Calculated properties

HSE run on MgVO3 in R-3 finished: calculated least direct gap = 3.16 eV, density = 4.11 g/cm³, energy above competing phases = 68 meV/atom